We ran DFT (PBEsol) on α-zinc pyrovanadate (C2/c) (in the Ni$_2$V$_2$O$_7$ lattice) and found that its hole effective mass m$_h$* harmonically averaged over directions is 1.777 m0.
We ran DFT (r2SCAN) on Li3AcSb2 (P-3m1) and found that its hole effective mass m$_h$* harmonically averaged over directions is 0.317 m0.
When Sc$_2$MoO$_6$ (I-42m) is calculated with mTASK, the hole effective mass m$_h$* harmonically averaged over directions is 1.944 m0.
We ran r²SCAN+D3(BJ) on Lu$_2$Se$_3$ (lutetium(III) selenide) (R-3m) (in the Lu$_2$S$_3$ lattice) and found that its hole effective mass m$_h$* harmonically averaged over directions is 0.440 m0 and its optical transition energy (median) is 5.124 eV.
We ran DFT (PBEsol) on K$_5$AgO$_2$Se (P4/mmm) (in the K$_5$AgO$_2$Po lattice) (remark: doubtful) and found that its hole effective mass m$_h$* harmonically averaged over directions is 2.172 m0.
We ran DFT (PBEsol) on K$_2$CaMnV$_2$O$_8$ (P-3m1) (remark: doubtful) and found that its hole effective mass m$_h$* harmonically averaged over directions is 6.690 m0.
We ran DFT (PBEsol) on cubic BaHf$_{2}$O$_{6}$Sr (Fm$\bar{3}$m) (remark: doubtful) and found that its hole effective mass m$_h$* harmonically averaged over directions is 1.214 m0.
When Ge$_2$N$_2$O (Imm2) (+1% (100) biaxial strain) is calculated with DFT (PBEsol), the hole effective mass m$_h$* harmonically averaged over directions is 1.333 m0, the strain energy per atom is 1.233 meV/atom and the average in-plane stress (tensile positive) is 1.732 GPa.
We ran HSE06+D3 on C6H8B2O4 (P-1) (+2.4% biaxial strain in the (010) plane, other dimensions held) (remark: doubtful) and found that its hole effective mass m$_h$* harmonically averaged over directions is 1.739 m0.
We ran DFT (r2SCAN) on BaSrAgAs (F-43m) and found that its hole effective mass m$_h$* harmonically averaged over directions is 0.227 m0 and its optical transition energy (median) is 1.244 eV.
When Cu$_2$AgInTiSe$_4$ (P-42m) is calculated with DFT (PBEsol), the hole effective mass m$_h$* harmonically averaged over directions is 1.280 m0.
We ran rVV10 on C$_5$H$_{13}$Cl$_3$N$_2$Zn (P2$_1$) (at 4 GPa) and found that its hole effective mass m$_h$* harmonically averaged over directions is 2.640 m0.